Computed values

According to r²SCAN, rubidium hexachloroplumbate (Rb2PbCl6) (Fm-3m) has a computed minimum direct band gap of 1.58 eV.
According to HSEsol, TlSi2BTe6 (P1) has a computed minimum direct band gap of 2.11 eV, a density of 5.76 g/cm^3 and a formation energy ΔEcp relative to the most competing phases of 46 meV atom⁻¹.
According to r2SCANh, Cs2PdAu2(CN)4 (P-1) has a computed minimum direct band gap of 3.10 eV, a bandgap calculated with spin–orbit coupling (SOC) of 2.89 eV, a density of 4.87 g/cm^3 and a formation energy ΔEcp relative to the most competing phases of 240 meV atom⁻¹.
At the HSE level, neodymium oxyhydride (NdHO) (Pnma) (remark: 4f levels left out) shows a computed minimum direct band gap of 4.17 eV.